r²SCAN+rVV10 gives the etch step (*C)2Si(OH)2 + H2O(g) → (*C)Si(OH)3 + *CH (H2O breaking the Si-C back bond; once the site has reacted with 1 H2O) on 4H-SiC(0001):H (1 H per top Si) (0.98 nm² surface cell) (remark: on the hexagonally stacked one of this polytype's two terraces; charges from the smooth valence density) an atoms-in-molecules charge on the reacting carbon atom in the transition structure of -2.67 e, an atoms-in-molecules charge on the reacting silicon atom in the transition structure of 3.01 e, an atoms-in-molecules charge on the reacting oxygen atom in the transition structure of -1.42 e and an atoms-in-molecules charge on the reacting hydrogen atom in the transition structure of 0.67 e.
r²SCAN+rVV10 predicts that the reaction N-SiH(NMe2)2* + N → N-SiH(NMe2)(NMeCH2)* + NH (hydrogen abstraction by a radical; following N-H* + SiH(NMe2)3 → N-SiH(NMe2)2* + HNMe2; the grafted Si is bonded to one NH of the surface) on NH$_{2}$/NH-terminated β-Si$_{3}$N$_{4}$(0001) (6.0 and 6.0 nm⁻², respectively) (1.50 nm² supercell) (remark: charges from the smooth valence density) has an effective Bader charge at the TS geometry of the C atom taking part in the reaction of 0.30 e, an effective Bader charge at the TS geometry of the H atom taking part in the reaction of 0.26 e and an effective Bader charge at the TS geometry of the N atom taking part in the reaction of -0.34 e.